Computed values

At the DFT (r2SCAN) level, Ir$_{2}$Si$_{3}$ (P$\bar{3}$m1, trigonal) shows a cell volume per atom of 14 Å3/atom.